DFT results

NiCp(NO) adsorbed on Al/Ni-terminated NiAl(110) precovered with 2.1 CH3CH(CH2)CH3 per nm², slab cell with a surface area of 0.94 nm²
functional: rev-vdW-DF2
shortest nickel-nickel bond from adsorbate to surface: 2.45 angstrom
shortest interfacial Ni–Al bond, adsorbate Ni to surface Al: 2.56 angstrom
shortest interfacial N–Ni bond, adsorbate N to surface Ni: 1.88 angstrom
shortest interfacial N–Al bond, adsorbate N to surface Al: 1.89 angstrom
shortest interfacial O–Al bond, adsorbate O to surface Al: 1.85 angstrom
maximum Ni–C bond distance in the adsorbate: 2.17 angstrom